formula  symmetry  functional  hole effective mass (harmonic mean over directions) [m0]  G_VRH [GPa]  Hill-averaged Young's modulus [GPa]  C11 [GPa]  C12 [GPa]
B2CSe  I-42d  DFT (r2SCAN)  0.332  189.8  431.4  415.5  64.43